{"formula": "KCa₃N₁₂", "sg": "P6/mmm, hexagonal", "xc": "DFT-PBEsol", "formation energy [eV/atom]": -0.42}
{"formula": "zinc-blende BePo", "sg": "F4̄3m, cubic", "case": "temperature: 300", "xc": "Boltzmann equation in r2SCAN+rVV10", "mean lattice thermal conductivity at 300 K by the Boltzmann equation in r2SCAN [W/(m K)]": 53.58, "lattice thermal conductivity in its worst direction at 300 K by the Boltzmann equation in r2SCAN [W/(m K)]": 53.58, "ratio of the best direction's lattice thermal conductivity to the worst's at 300 K by the Boltzmann equation in r2SCAN": 1.00, "mean width of the phonons, as a share of their frequency, in r2SCAN with dispersion forces at 300 K [%]": 0.5, "share of the lattice thermal conductivity that is tunnelling between modes at 300 K by the Boltzmann equation in r2SCAN [%]": 0.25}